Li5TiP3 in C2/c by r²SCAN → mean Bader charge on lithium atoms 0.86 e, mean Bader charge on titanium atoms 1.57 e, mean Bader charge on phosphorus atoms -1.96 e
ScHfCo10 in Pmmm by r²SCAN → mean Bader charge on scandium atoms 1.60 e, mean Bader charge on hafnium atoms 1.69 e, mean Bader charge on cobalt atoms -0.33 e
Sc$_{6}$Cu$_{5}$Zn in Cmmm, orthorhombic by r²SCAN → mean Bader charge on scandium atoms 1.49 e, mean Bader charge on copper atoms -1.52 e, mean Bader charge on zinc atoms -1.34 e
HPTeO$_{5}$ in P$\bar{1}$, triclinic by r²SCAN → mean Bader charge on hydrogen atoms 0.63 e, mean Bader charge on phosphorus atoms 3.87 e, mean Bader charge on tellurium atoms 2.55 e, mean Bader charge on oxygen atoms -1.41 e
Pd$_{8}$Bi$_{2}$Sb in C2/m, monoclinic by r²SCAN → mean Bader charge on palladium atoms -0.22 e, mean Bader charge on bismuth atoms 0.56 e, mean Bader charge on antimony atoms 0.64 e
KScP2S6 in Fdd2 by r²SCAN+rVV10 → mean Bader charge on potassium atoms 0.83 e, mean Bader charge on scandium atoms 1.87 e, mean Bader charge on phosphorus atoms 1.32 e, mean Bader charge on sulfur atoms -0.89 e
Ba4Au3 in R-3m by r²SCAN → mean Bader charge on barium atoms 1.13 e, mean Bader charge on gold atoms -1.51 e
La$_{2}$SiO$_{4}$Te in Pbcm, orthorhombic by r²SCAN → mean Bader charge on lanthanum atoms 2.10 e, mean Bader charge on silicon atoms 3.29 e, mean Bader charge on oxygen atoms -1.58 e, mean Bader charge on tellurium atoms -1.16 e
Ag$_{6}$HfF$_{12}$ in R$\bar{3}$, rhombohedral by r²SCAN → mean Bader charge on silver atoms 0.98 e, mean Bader charge on hafnium atoms 2.90 e, mean Bader charge on fluorine atoms -0.73 e
C14H15ClN2O2S in P-1 by r²SCAN+rVV10 → mean Bader charge on carbon atoms 0.26 e, mean Bader charge on hydrogen atoms 0.11 e, mean Bader charge on oxygen atoms -1.20 e, mean Bader charge on nitrogen atoms -1.30 e, mean Bader charge on sulfur atoms -0.06 e, mean Bader charge on chlorine atoms -0.26 e
Co$_{3}$CrO$_{8}$ in C2/m, monoclinic by r²SCAN+U+rVV10 → mean Bader charge on cobalt atoms 1.68 e, mean Bader charge on chromium atoms 2.10 e, mean Bader charge on oxygen atoms -0.89 e
La$_{2}$TiRh$_{4}$Si$_{3}$ in P$\bar{4}$m2, tetragonal by r²SCAN → mean Bader charge on lanthanum atoms 1.53 e, mean Bader charge on titanium atoms 1.30 e, mean Bader charge on rhodium atoms -1.20 e, mean Bader charge on silicon atoms 0.15 e
Co4SnS8 in F-43m by r²SCAN → mean Bader charge on cobalt atoms 0.79 e, mean Bader charge on tin atoms 1.51 e, mean Bader charge on sulfur atoms -0.58 e
Cu4InGe in F-43m by r²SCAN → mean Bader charge on copper atoms -0.12 e, mean Bader charge on indium atoms 0.53 e, mean Bader charge on germanium atoms -0.07 e
NaLi3Ce2Se6 in C2/m by r²SCAN → mean Bader charge on sodium atoms 0.85 e, mean Bader charge on lithium atoms 0.91 e, mean Bader charge on cerium atoms 1.84 e, mean Bader charge on selenium atoms -1.21 e
La$_{2}$Ni$_{4}$AlSi$_{3}$ in P$\bar{4}$m2, tetragonal by r²SCAN → mean Bader charge on lanthanum atoms 1.51 e, mean Bader charge on nickel atoms -0.90 e, mean Bader charge on aluminum atoms 1.47 e, mean Bader charge on silicon atoms -0.30 e
AuIn2PuO8 in C2/m by r²SCAN+U → mean Bader charge on gold atoms 1.26 e, mean Bader charge on indium atoms 2.03 e, mean Bader charge on plutonium atoms 2.82 e, mean Bader charge on oxygen atoms -1.02 e
InCrF$_{6}$ in C2/m, monoclinic by r²SCAN+U+rVV10 → mean Bader charge on indium atoms 2.23 e, mean Bader charge on chromium atoms 2.08 e, mean Bader charge on fluorine atoms -0.72 e
Ta5Si3N in P63/mcm by r²SCAN → mean Bader charge on tantalum atoms 1.11 e, mean Bader charge on silicon atoms -1.28 e, mean Bader charge on nitrogen atoms -1.74 e
LiNH2SO3 in Pca21 by r²SCAN → mean Bader charge on lithium atoms 0.91 e, mean Bader charge on nitrogen atoms -1.40 e, mean Bader charge on hydrogen atoms 0.47 e, mean Bader charge on sulfur atoms 3.93 e, mean Bader charge on oxygen atoms -1.46 e
Pt$_{3}$Cu$_{2}$ in P$\bar{3}$m1, trigonal by r²SCAN → mean Bader charge on platinum atoms -0.24 e, mean Bader charge on copper atoms 0.35 e
Ti5WMn6 in Cmmm by r²SCAN → mean Bader charge on titanium atoms 1.18 e, mean Bader charge on tungsten atoms -0.38 e, mean Bader charge on manganese atoms -0.92 e
Nb$_{5}$Rh$_{6}$Au in Immm, orthorhombic by r²SCAN → mean Bader charge on niobium atoms 1.14 e, mean Bader charge on rhodium atoms -0.83 e, mean Bader charge on gold atoms -0.67 e
Y8SbP3Te4 in R-3m by r²SCAN+rVV10 → mean Bader charge on yttrium atoms 1.73 e, mean Bader charge on antimony atoms -1.85 e, mean Bader charge on phosphorus atoms -2.10 e, mean Bader charge on tellurium atoms -1.43 e